Calculated properties

crystal  symmetry  case  experimental value  method  remark  result
Mo  Im-3m  -  -  r2SCAN meta-GGA  -  Ep,mid/Ep,max of the three principal plasma energies 1; solar-weighted absorptance of a planar surface 34 %; light transmittance τv of a layer of thickness 200 nm under daylight illumination 0.00 %; localised surface plasmon Q factor (−ε1/ε2) for 555 nm light 0.00; spectral reflectance at 555 nm 59 %; difference in reflectivity between polarization directions at a wavelength of 555 nm 0 points
Y4AsSe3  I4/mmm, tetragonal  -  -  r2SCAN meta-GGA  -  K0 83 GPa
Y4GeSe3  I4/mmm, tetragonal  -  -  r2SCAN meta-GGA  -  mean imaginary relative permittivity ε″ due to interband transitions in the 800–2500 nm range 5.3; average C_abs/V of a small sphere in water (λ = 700–1350 nm) 19.0 μm² per μm³; average C_abs/V of a small sphere in water (λ = 400–700 nm) 16.9 μm² per μm³
zinc-blende GaP  F-43m  -  -  r2SCAN+rVV10  -  lattice thermal conductivity along the most conductive direction at 300 K (BTE, r2SCAN) 106.58 W m⁻¹ K⁻¹; κ_lat of a polycrystal with 50 nm grains normalised to the single-crystal value (vdW-corrected r2SCAN, T = 300 K) 14.7 %
ScLiRb2F6  Fm-3m, cubic  -  -  r2SCAN meta-GGA  -  calculated density 3.89 g/cm³; formation energy with respect to competing phases -8 meV/atom; atomization energy per atom 4.82 eV/atom
Ni3Zn3Sb4O16  P21/c, monoclinic  -  -  r2SCAN+U  -  formation energy -1.47 eV/atom
NdBrF2  R-3m, rhombohedral  -  -  HSE06 hybrid DFT  4f levels left out  calculated min. direct gap 6.24 eV
AlZr5  Cmmm, orthorhombic  -  -  r2SCAN meta-GGA  -  volume 21.8 Å³ per atom
In3La2Ca  P-3m1, trigonal  -  -  r2SCAN+rVV10  -  K0 49 GPa
Al2CuCa2  Immm, orthorhombic  -  -  r2SCAN meta-GGA  -  volume 23.0 Å³ per atom
GaLiGe  P63mc, hexagonal  -  -  r2SCAN, with independent particles  -  k (film, λ = 365 nm) 3.92; thin-film refractive index (n) at λ = 365 nm 3.50
PtSr3Na2  Cmmm, orthorhombic  -  -  r2SCAN meta-GGA  -  calculated density 3.34 g/cm³; formation energy with respect to competing phases 24 meV/atom; atomization energy per atom 2.56 eV/atom; DOS at EF 0.52 per eV per atom
W2TiSi6  I4/mmm, tetragonal  -  -  r2SCAN meta-GGA  -  volume 13.6 Å³ per atom
Cu5Ag4  I4/mmm  -  -  r2SCAN meta-GGA  -  K0 126 GPa
Tl3BSe2S  P21/m, monoclinic  -  -  r2SCAN+rVV10  -  volume 26.4 Å³ per atom
CuHg2InS4  Pmn21  -  -  r2SCAN meta-GGA  -  calculated density 6.24 g/cm³; formation energy with respect to competing phases 15 meV/atom; atomization energy per atom 2.80 eV/atom
A15 IrV3  -  -  -  r2SCAN meta-GGA  -  formation energy -0.57 eV/atom
InAu2Mg3  Pmc21, orthorhombic  -  -  r2SCAN, from the optical spectrum  -  plasma frequency of the conduction electrons 5.97 eV
CuPN2  I-42d  -  -  PBEsol, with HSE06's band energies  -  weighted electron mobility μ(m*_DOS/me)^(3/2) 180 cm² V⁻¹ s⁻¹; mobility of electrons along the unique axis c of a uniaxial crystal 630 cm² V⁻¹ s⁻¹
OsHo3O7  C2221, orthorhombic  -  -  r2SCAN meta-GGA  -  formation energy -3.10 eV/atom
Co  Im-3m  -  -  r2SCAN, with independent particles  -  k (film, λ = 193 nm) 1.25; thin-film refractive index (n) at λ = 193 nm 1.40
orthorhombic Cu2GeSe3  -  -  density = 5.57 g/cm³  r2SCAN meta-GGA  -  calculated density 5.60 g/cm³; formation energy with respect to competing phases 12 meV/atom; atomization energy per atom 3.50 eV/atom; DOS at EF 0.12 per eV per atom
Al2MgGeN4  I-42m, tetragonal  temperature: 300  -  DFT (PBEsol)  -  largest principal value of the PBEsol BTE lattice thermal conductivity tensor at 300 K 84.56 W m⁻¹ K⁻¹; average lattice thermal conductivity of the isotopically pure crystal at 300 K (BTE, PBEsol) 94.08 W m⁻¹ K⁻¹; relative contribution of four-phonon processes to the scattering of heat-carrying modes at 300 K, from the Boltzmann transport equation with the PBEsol functional 1.7 %; MFP above which phonons contribute half of κL at 300 K from the Boltzmann transport equation with PBEsol 177.3 nm; lattice thermal conductivity along the a axis at 300 K from the Boltzmann transport equation with the PBEsol functional 84.56 W m⁻¹ K⁻¹; lattice thermal conductivity along the b axis at 300 K from the Boltzmann transport equation with PBEsol 84.56 W m⁻¹ K⁻¹
Zr4ScN5  I4/m, tetragonal  -  -  r2SCAN meta-GGA  -  r2SCAN resistivity of a square wire of width 8 nm at 300 K, including any spin-orbit correction 19.4 micro-ohm cm; Drude relaxation time at 300 K (r2SCAN, with any spin-orbit correction) 6.2 fs; electrical resistivity due to phonon scattering at 77 K in the Ziman approximation, using r2SCAN with any correction for spin-orbit interaction 1.17 micro-ohm cm; plasma frequency (r2SCAN, with any SOC correction) 7.23 eV; d ln ρe-ph/dT at T = 300 K (r2SCAN, SOC-corrected where applicable) 0.444 % per K; ρ_max/ρ_min over directions (r2SCAN, SOC-corrected where applicable) 1.27